DFT results

PBEsol predicts that B20 PtAl (P213) (remark: without LO-TO splitting) has an ω_max(Γ) of 345 cm-1.